r2SCAN+rVV10 run on SrGe3S4 in Pm finished: E_form = -0.80 eV atom⁻¹
r2SCAN run on Y3InN in Cmcm (remark: the magnetic order is undecided) finished: maximum local moment m_max = 0.07 μ_B, volume magnetization μ_0M = 0.00 T, Fermi-level spin polarization magnitude = 0.00 %
HSE06 run on Tl2Ti4SbO4(PO4)5 in C2 finished: E_form = -2.43 eV atom⁻¹
r2SCAN run on Sc4Ni3Ir in Im-3m finished: K_0 = 132 GPa
r2SCAN run on Ca3YPt4 in I4/mmm, (114) surface finished: surface energy per unit area = 0.92 J m-2
r2SCAN run on GdNiGa3Ge in I4/mmm finished: magnetic moment per atom = 0.00 μB per atom
r2SCAN run on manganese ditelluride (MnTe2) in Pnnm finished: rigidity modulus = 22 GPa, tensile modulus = 56 GPa
r2SCAN run on theta-CuAl2 in I4/mcm, interstitial C finished: ΔV on adding one C atom = 7.6 Å^3, change in total magnetization of the cell upon insertion of one C atom = 0.00 μ_B
r2SCAN run on Cu3O2F2 in P21/c finished: K_0 = 95 GPa
r2SCAN run on MoRu3 in P-6m2, interstitial Ne (Ne_i) finished: interstitial neon binding energy = -8.41 eV, ΔV on adding one Ne atom = 16.4 Å^3, change in total magnetization of the cell upon insertion of one Ne atom = 0.00 μ_B
r2SCAN run on (221)-oriented La3Sn surface in Pm-3m (remark: on (221), with the saddle 0.21 eV below the gas) finished: energy barrier for dissociating gaseous NH3 on the surface (r²SCAN) = 0.00 eV
LDA run on YAl3N4 in Cm finished: calculated density = 3.94 g/cc, energy relative to the most stable decomposition products = 266 meV atom⁻¹
r2SCAN run on ReSbO6 in Fm-3m finished: E_form = -1.46 eV atom⁻¹
r2SCAN run on (010)-oriented MgNb3O8 surface in Cm finished: E_ad of NH3 on a metal(loid) cation = -1.37 eV
RPBE run on (10-10)-oriented La2Au6Sn surface in P-3m1 finished: RPBE-calculated adsorption energy E_ads for COOH = -0.50 eV, RPBE-calculated adsorption energy E_ads for HCOO = -1.51 eV, difference in adsorption energies ΔΔE_ads(COOH − HCOO) at the RPBE level = 1.010 eV
r2SCAN+rVV10 run on AuPS4 in P-1 finished: calculated density = 3.86 g/cc, energy relative to the most stable decomposition products = -24 meV atom⁻¹, E_coh per atom = 3.46 eV atom⁻¹
r2SCAN+U run on NaFe(TeO3)2 in Pbca finished: rigidity modulus = 33 GPa, tensile modulus = 81 GPa
r2SCAN run on LiC5O4NH8 in P1 finished: electronic part of the relative permittivity at the r²SCAN level = 2.52
r2SCAN+rVV10 run on La4TeS3 in P63/mmc, neutral S vacancy finished: net moment change per monovacancy (ΔM_vac) = 0.00 μ_B
HSE06 run on MnCd4In8Sn3As16 in I-4m2 finished: calculated E_gap = 0.00 eV
r2SCAN run on DyPdIn5 in P4/mmm, (113) surface finished: work function Φ = 4.04 eV
r2SCAN, against HSE06's band edges run on Lu3Ga5O12 garnet, interstitial Ni (Ni_i) finished: donor energy level below the bottom of the conduction band = 1.83 eV, energy separation between the deepest defect level and the nearest band edge = 2.21 eV
r2SCAN, against HSE06's band edges run on zinc(II) oxide (ZnO), interstitial H (H_i) finished: formation energy of interstitial H⁺ with the Fermi level at the valence band maximum (H2 gas reference) = -0.62 eV
r2SCAN run on geikielite (MgTiO3) in R-3, (0001) surface finished: surface energy per unit area = 1.21 J m-2